MnTiTe3 (space group R-3) was studied in r²SCAN+rVV10, where its Bader partial charge averaged over Mn sites equals 0.96 e, its Bader partial charge averaged over Ti sites equals 1.50 e and its Bader partial charge averaged over Te sites equals -0.82 e.